First-principles data

- Cd2SSe in P3m1: GGA-PBE C33 80.53 GPa, C44 13.36 GPa, Poisson's ratio (Voigt–Reuss–Hill average) 0.355, polycrystalline P-wave velocity 3.736 km s⁻¹, transverse wave speed c<sub>T</sub> in a polycrystalline solid 1.770 km s⁻¹, Debye temperature (elastic) 195.4 K
- CoAl<sub>3</sub> intermetallic in Pm-3m: r²SCAN (remark: doubtful) mean Fermi speed 5.818 10⁵ m/s